Computed values

Q: What does ωB97M-V//ωB97X-D3(BJ) give for gaseous BaMe (name: methylbarium)?
A: The contribution of barium 6s atomic orbitals to the molecular orbital holding the excess electron in the relaxed anion is 86 %, the proportion of the additional electron's orbital in the relaxed negative ion not described by the free atoms' occupied shells is 12 % and the r<sub>rms</sub> of the extra electron's orbital in the relaxed anion is 3.5 Å.

Task: estimate the HSE06 on r2SCAN+rVV10 geometries result for wz-GaN:Zn,Si with 12.5% Zn and 12.5% Si as percentages of all cation sites (zero stress, one Ga<sub>36</sub>Zn<sub>6</sub>Si<sub>6</sub>N<sub>48</sub> SQS supercell, best unconstrained minimum-energy path found for switching 48 f.u.).
Answer: calculated E<sub>gap</sub> (at the transition state) 2.62 eV

Task: estimate the HSE06 ΔSCF on r2SCAN+rVV10 geometries result for a Zr atom (bonded to 4 I, and to 3 O of the surface) of intact adsorbed ZrI4 on hydroxylated α-Al<sub>2</sub>O<sub>3</sub>(0001) (15.3 bridging OH/nm²) (surface concentration Γ = 0.73 nm⁻²) (remark: its lab check passed, but had no case like this; its calibration, in a metal, may not carry over; less sure for a transition metal in a compound).
Answer: BE(Zr 3d5/2) relative to E<sub>vac</sub> of the surface prior to adsorption (single-line experimental calibration) 186.12 eV

Q: What does PBEsol on r2SCAN geometries give for the model's only Hf atom bonded to six O and one Mo in the monoclinic HfO2(010) in a stack of monoclinic HfO2(010) between Mo(110) electrodes (remark: atoms' shifts narrowly missed their lab check; one small model of the interface; the shift's zero is unsure by a few tenths of an eV; the frozen core made Hf's shifts 21% too large in test molecules)?
A: The initial-state Hf 4f binding-energy shift (relative to the mean line 3 to 5.5 Å from the metal in the monoclinic HfO2(010)) is -0.46 eV.

Task: estimate the ωB97M-V without VV10//ωB97X-D3(BJ) result for gaseous WSF2 (name: difluorosulfidotungsten).
Answer: total dipole moment 0.79 D

Task: estimate the CCSD(T)//ωB97X-D3(BJ) result for the gas-phase dissociative electron attachment e⁻ + SiH3Me → SiH2Me⁻ + H (remark: not checked against measurements).
Answer: thermodynamic threshold energy at 0 K 2.81 eV

Q: What does scalar-relativistic ωB97M-V give for a neutral Be atom interacting with a neutral Pd atom in vacuum (lowest electronic state found, relative to the separated-atom limit) (remark: not checked against measurements)?
A: The interatomic potential energy U(r) at r = 0.4 Å is 742.0 eV, the interatomic potential energy U(r) at r = 0.45 Å is 534.6 eV, the interatomic potential energy U(r) at r = 0.5 Å is 395.3 eV, the interatomic potential energy U(r) at r = 0.6 Å is 229.2 eV, the interatomic potential energy U(r) at r = 0.7 Å is 137.8 eV and the interatomic potential energy U(r) at r = 0.8 Å is 83.23 eV.

Task: estimate the r2SCAN+rVV10 result for the reaction Hf(MeCp)2Me2 → Hf(MeCp)2Me* + Me* (Hf(MeCp)2Me2 = dimethylbis(methylcyclopentadienyl)hafnium) on amorphous WO<sub>3</sub> with an OH density of 4.1 nm⁻², as a model of native W oxide (1.46 nm² supercell) (remark: not checked against measurements; one patch of a glass that a learned potential made).
Answer: reaction energy from the separated reactants to the adsorbed products -1.40 eV

Q: What does PBEsol give for the band of the O-H stretch of OH bonded to Hf (the highest in wavenumber of 3 such; one mode per cell) at the reacting site before the step Hf-O-H* + SiCl4 → Hf-O-SiCl3* + HCl (earlier: HfCl4 binds at O-H and loses Cl as HCl, then H2O replaces the grafted group's Cl with OH, releasing HCl (three times)) on OH-terminated α-cristobalite SiO<sub>2</sub>(101) with 4.9 single Si-OH groups per nm² (cell area 1.6 nm²)?
A: The average length of the stretching bonds is 0.964 Å.

Task: estimate the ωB97M-V//ωB97X-D3(BJ) result for gaseous PHEt (name: ethylhydridophosphorus).
Answer: contribution of phosphorus 3p atomic orbitals to the molecular orbital holding the excess electron in the relaxed anion 93 % and r<sub>rms</sub> of the extra electron's orbital in the relaxed anion 1.8 Å

Q: What does ωB97X-D3(BJ) give for gaseous P(O)H2 (name: dihydridooxophosphorus)?
A: The zero-point energy correction is 0.544 eV.

Task: estimate the LAK on r2SCAN geometries result for an O atom (bonded to 1 In, 1 Ga and 2 Zn; 3.78 Å from the defect) at interstitial H (charge +1; as a hydroxyl; nearest metals Zn at 2.3 Å, Ga at 2.4 Å, In at 2.5 Å, In at 2.8 Å and Zn at 3.0 Å) in amorphous phase of InGaZnO<sub>4</sub> (3 K/ps quench) (remark: such values missed their lab check; a learned potential made the glass; includes a lasting rearrangement of the glass).
Answer: C_Q (e²qQ/h) of ¹⁷O -2.35 MHz

Task: estimate the r2SCAN result for N<sub>i</sub> in β-N<sub>4</sub>Si<sub>3</sub> (charge state -3).
Answer: Bader effective charge of an individual N atom at a distance of 0.0 Å from the defect center -2.31 e, avg. Bader charge (3 Si sites, 1.7 Å from defect center) 3.07 e, avg. Bader charge (2 N sites, 2.5 Å from defect center) -2.31 e, Bader effective charge of an individual N atom at a distance of 2.6 Å from the defect center -2.31 e, avg. Bader charge (6 N sites, 2.8 Å from defect center) -2.32 e and avg. Bader charge (3 Si sites, 3.2 Å from defect center) 3.08 e

Q: What does HSE06 on r2SCAN geometries give for the Si recoil in Si (Fd-3m) (PKA coordinated by 4 Si, 144-atom supercell, 0 K, recoil direction [-1 -0.48 0.9], 16° from the direction to a bonded neighbor, impact parameter 0.7 Å with the Si atom 2.3 Å ahead, single trajectory, PKA energy 14.3 eV) (remark: not checked against measurements)?
A: The trajectory maximum of E<sub>pot</sub> − E<sub>pot</sub>(perfect crystal) is 12.71 eV.

Task: estimate the DD-r2SCAN result for the H<sub>i</sub>–C<sub>As</sub> pair in AsGa (lowest formation energy configuration for each q).
Answer: lowest principal elastic dipole moment at charge 0 (positive sign: defect expands the lattice) -7.9 eV, middle principal value of the elastic dipole tensor P<sub>ij</sub> at q = 0 (positive = expands the crystal) -7.9 eV and elastic dipole tensor, max. principal value (q = 0, > 0 for expansion) -0.1 eV

Task: estimate the ωB97M-V//ωB97X-D3(BJ) result for the reaction HO<sub>2</sub>⁺(g) → O<sub>2</sub>⁺(g) + H(g) (parent molecule: hydroperoxyl radical) (remark: not checked against measurements).
Answer: E<sub>diss</sub> at 0 K 3.05 eV

Task: estimate the DD-r2SCAN result for C on O's site next to Mg on Hf's site in monoclinic HfO2 (P21/c) (in its lowest form at each charge) (remark: the supercell may bias an open shell's anisotropy; not checked against measurements).
Answer: lowest eigenvalue of the elastic dipole tensor in charge state +1, with the Fermi level at the VBM (positive for lattice expansion) -7.9 eV, intermediate principal value of the elastic dipole tensor (positive = expansive) for charge state +1, Fermi level at the VBM -5.6 eV and P<sub>max</sub>(q = +1, E<sub>F</sub> = E<sub>VBM</sub>), largest eigenvalue of the elastic dipole tensor (positive = expansion) 7.5 eV

Task: estimate the harmonic transition-state theory on RPBE//rev-vdW-DF2 result for the dissociation of SiH<sub>2</sub>OC(CF<sub>3</sub>)(CHC(CF<sub>3</sub>)(O))* into hfac* and SiH<sub>2</sub>* on the Ir(211) surface (hfac: hexafluoroacetylacetonate) (remark: a pose with a barely broken bond is lower).
Answer: 200 °C forward rate constant, log10(k/s⁻¹) 2.3, 300 °C forward rate constant, log10(k/s⁻¹) 4.2 and 400 °C forward rate constant, log10(k/s⁻¹) 5.6

Task: estimate the scalar-relativistic r2SCAN result for a neutral In atom interacting with a neutral I atom in vacuum (lab energies for I on stationary In, classical scattering off the repulsive wall of the lowest electronic state found) (remark: not checked against measurements).
Answer: nuclear stopping cross-section S<sub>n</sub>(E) at E = 211 eV 594 eV Å², nuclear stopping cross-section S<sub>n</sub>(E) at E = 632 eV 1160 eV Å², nuclear stopping cross-section S<sub>n</sub>(E) at E = 2105 eV 2200 eV Å² and nuclear stopping cross-section S<sub>n</sub>(E) at E = 6316 eV 3530 eV Å²

Q: What does r2SCAN+rVV10//rev-vdW-DF2 give for the splitting of surface-bound SiH<sub>3</sub>Cl into surface-bound SiH<sub>3</sub> and one chlorine adatom on the nickel/silicon-terminated (010) face of NiSi (b the shortest axis, c the longest) (remark: the same calculation in rev-vdW-DF2 missed its lab check)?
A: The forward activation barrier from the adsorbed reactant is 0.19 eV and the E<sub>TS</sub> − E(gas-phase reactant) is -0.95 eV.

Q: What does scalar-relativistic Hartree-Fock give for an isolated pair of neutral He and Ar atoms (lowest electronic state found, relative to the separate atoms) (remark: the same calculation in r2SCAN missed its lab check on noble gases' repulsion below 80 eV)?
A: The interatomic potential energy U(r) at r = 0.6 Å is 78.11 eV, the interatomic potential energy U(r) at r = 0.7 Å is 50.78 eV, the interatomic potential energy U(r) at r = 0.8 Å is 36.04 eV, the interatomic potential energy U(r) at r = 0.9 Å is 27.44 eV, the interatomic potential energy U(r) at r = 1 Å is 20.89 eV and the interatomic potential energy U(r) at r = 1.1 Å is 15.60 eV.

Task: estimate the r2SCAN+rVV10 result for tetragonal (P42/nmc) HfO2 with Si on 12.5% of the cation sites, with the dopants clustered on neighbouring sites (stress-free, Hf28Si4O64 cell) (remark: the tetragonal cell is distorted, and is tetragonal only on average).
Answer: effective coordination number of Si 4.6, mean bond distance of Si to its bonded neighbours 1.710 Å, effective coordination number of Hf 6.6, mean bond distance of Hf to its bonded neighbours 2.127 Å, effective coordination number of O 2.9 and mean bond distance of O to its bonded neighbours 2.028 Å

Task: estimate the r2SCAN+rVV10 result for F<sub>2</sub> on O-precovered Ru(0001) (quarter monolayer, hcp hollows, 2×2 periodicity) (coverage 0.99 per nm², reacted: split into 2 × F (on Ru), 1 F-F bond opened).
Answer: change in nonlocal dispersion energy on adsorption -0.18 eV

Task: estimate the CCSD(T)//PBE0-D3(BJ) result for the gas-phase reaction BiH2(NiPr2) → BiH2 + NiPr2 (remark: not checked against measurements).
Answer: BDE at 298 K 159.9 kJ mol⁻¹